Compound; System; Method; Result
first transition state for Si–O bond cleavage in Si(OH)F2-OSi(OH)3 (SiO2 cluster model) by HF in water; "3 further explicit waters, etchant at 1 mol/L, associative path; at this point: Si-F forms"; B3LYP-D4/C-PCM; "r(Si–O_leaving) 1.610 Å; modulus of the imaginary frequency ω_i 213 cm-1; interatomic distance r(Si-F) for the developing bond 2.306 Å; entering group–reaction centre–leaving group angle 83 deg"
intermediate in the aqueous cleavage of the Si-O bond of Si(OSi(OH)3)2(OH)-OSi(OH)3 (a cluster model of SiO2) by water; "3 further explicit waters, in pure water, associative path; at this point: adduct"; B3LYP-D4/C-PCM; r(Si–O_leaving) 1.677 Å